{"formula": "NbCo₆Al₅", "sg": "Cmmm", "xc": "r2SCAN meta-GGA", "remark": "doubtful", "shear modulus (VRH average) [GPa]": 105.0, "VRH-averaged elastic modulus E [GPa]": 265.3, "VRH Poisson's ratio": 0.264, "v_L (polycrystal) [km s⁻¹]": 6.971, "v_t (polycrystal) [km s⁻¹]": 3.948, "Debye temperature from elastic wave velocities [K]": 571.8}
{"formula": "BaBiN3", "sg": "Pm-3m", "case": "on the lattice of BaBiO3", "xc": "DFT (PBEsol)", "VRH Poisson's ratio": 0.344, "v_L (polycrystal) [km s⁻¹]": 4.273, "v_t (polycrystal) [km s⁻¹]": 2.084, "Debye temperature from elastic wave velocities [K]": 273.7}
{"formula": "Ba₂NiAs₂", "sg": "I4/mmm", "xc": "r2SCAN meta-GGA", "crystal density [g/cc]": 4.688, "mean NN distance [Å]": 2.642, "lattice parameter a [Å]": 4.727, "cell parameter along the c axis [Å]": 15.32, "average first-shell bond length around the As site [Å]": 2.206}
{"formula": "hexalithium uranate (Li₆UO₆)", "sg": "R3̄m", "xc": "DSH", "calculated band gap [eV]": 6.50}
{"formula": "Sn3F8", "sg": "P21/c", "xc": "HLE17", "calculated band gap [eV]": 3.75}
{"formula": "BeCdHgSe₃", "sg": "P3m1", "case": "using the BeCdHgS₃ cell parameters", "xc": "M06-2X", "calculated band gap [eV]": 4.15}
{"formula": "Hg₅BeSe₅Te", "sg": "Pmm2", "xc": "DFT (PBEsol)", "mean atomic volume [Å3/atom]": 27.7}
{"formula": "In2Sc3Ga2N7", "sg": "I4mm", "xc": "MACE-MPA-0 (machine-learned potential)", "formation energy [eV atom⁻¹]": -0.71}